According to DFT (r2SCAN), a GaInPt(110) slab in F-43m has a vacuum work function of 4.43 eV. At the r2SCAN+rVV10 level, a SbBr4(511) slab in Fd-3m shows a vacuum work function of 5.93 eV.